Computed values

| compound | symmetry | system | method | remark | result |
|---|---|---|---|---|---|
| amorphous InZnO_x (In/Zn = 2/1) | - | O atom (bonded to 3 In at 2.11 to 2.13 Å), non-defective cell, melt-quench realization 8 | HSE06 on r²SCAN geometries | such values missed their lab check; a learned potential made the glass | ¹⁷O C_Q 3.32 MHz |
| thermal (plasma-free) ALD of Co on Co(0001), CoCl2 + (CH3)3CNH2 chemistry | - | doses: 10 Pa for 2 s then 100 Pa for 10 s, with 5 s purges | a mean-field microkinetic model on optB88-vdW//rev-vdW-DF2 (worse than guessing on published processes) | this model missed its lab check; growth may be false or begin too cold, as the functionals may put it too far downhill; unlimited, CVD-like growth from an endless supply of gas | net Co deposition per ALD cycle at 400 °C 1.0 atoms/nm² |
| Al(CH3)3 adsorbed on Al-terminated γ-TiAl(110) precovered with 8.8 CH3 per nm² | - | 1.37 nm² cell | r²SCAN+rVV10//rev-vdW-DF2 | the same calculation in rev-vdW-DF2 missed its lab check on clean surfaces; the surface itself rearranges; an adsorbed state may be short-lived; it may split as it lands; the layer has a lower arrangement that the search missed; the search may have missed a lower arrangement of the layer; may include a further rebuilding of the surface; the layer is metastable; the slab's lower magnetic state isn't used | adsorption energy, with more negative values meaning stronger binding -0.53 eV |
| cleavage of CH3OH* into CH2OH* and H* on the (10-15) face of ruthenium predosed with 2.4 Me-amd per square nanometre | - | 1.69 nm² cell, Me-amd: N,N'-dimethylacetamidinate | r²SCAN+rVV10//rev-vdW-DF2 | the same calculation in rev-vdW-DF2 missed its lab check on clean surfaces' barriers; the clean surface's cell may differ in width | transition-state energy relative to that on the clean surface, both referenced to the gas phase 0.56 eV |
| ferroelectric orthorhombic HfO2 | - | Ta–Al complex (Ta_{Hf}–Al_{Hf}), charge -1, spin 1/2, about C1 symmetry, nucleus: Hf with 7 O at 2.08 to 2.26 Å, 3.36 Å from the atom with the most spin | r²SCAN on HSE06 geometries | hardly checked against measurements for such a metal; the electron may be partly the host's own; the isotropic part lacks core polarization | A_iso(¹⁷⁷Hf) 12.2 MHz; dipolar ¹⁷⁷Hf hyperfine coupling constant T (A∥ = a_iso + 2T) -0.40 MHz |
| bixbyite In2O3 | No. 206 | N at the O position, overall spin moment 0 μB when the defect charge is +5, 1 μB when it is +4 | HSE06 | it has rearranged away from the named sites; an unsure charge correction; the same atoms are lower as another defect; such values missed their lab check | emission FWHM at 0 K for electron capture in charge state +5 0.49 eV |
| gas-phase dissociative electron attachment e⁻ + Pt(CO)3(NMe3) → Pt(CO)2(NMe3)⁻ (as loosely held pieces) + CO | - | - | PBE0-D3(BJ)//ωB97X-D3(BJ) | not checked against measurements | thermochemical threshold at 0 K 0.20 eV |
| amorphous In-Ga-Zn-O (In:Ga:Zn = 1:3:6) | - | O atom (bonded to 2 Ga and 2 Zn; 3.11 Å from the defect) at an O vacancy (charge 0; the missing O was bonded to 4 Zn; nearest metals Zn at 1.6 Å, Zn at 1.8 Å, Zn at 1.9 Å, Zn at 2.6 Å and Ga at 3.5 Å) | LAK on r²SCAN geometries | such values missed their lab check; a learned potential made the glass | ¹⁷O C_Q 3.48 MHz |
| tetragonal (P42/nmc) ZrO2 with Ho on 6.25% of the cation sites and compensating vacancies on 1.56% of the O sites | - | stress-free, one quasi-random Zr30Ho2O63 cell | r²SCAN+rVV10 | - | mean Bader net atomic charge on holmium 2.22 e; mean Bader net atomic charge on zirconium 2.70 e; mean Bader net atomic charge on oxygen -1.35 e |
| cubic InP | No. 216 | Na in an interstitial position, q = +1 | r²SCAN | - | Na self-force constant (same in all directions) 5.6 eV/Å² |
| Zn at the Σ9 symmetric tilt boundary with GB plane (114) and tilt axis [1-10] in bcc W | - | area per solute atom of 0.85 nm² | r²SCAN | not checked against measurements | solute energy at the most stable free-surface site on either side of the fracture, relative to substitutional solution in bulk W (negative = segregates) -2.57 eV |
| amorphous In-Ga-Zn oxide (In:Ga:Zn = 5:1:6) | - | O atom (bonded to 1 In and 3 Zn; 3.92 Å from the defect) at an O vacancy holding two H (charge +2; as one H on metal and a hydroxyl; the missing O was bonded to 4 Zn; nearest metals Zn at 1.9 Å, Zn at 1.9 Å, Zn at 2.0 Å, Zn at 2.0 Å and Ga at 3.6 Å) | r²SCAN | such values missed their lab check; a learned potential made the glass | ¹⁷O C_Q -2.17 MHz; quadrupole asymmetry parameter η 0.86 |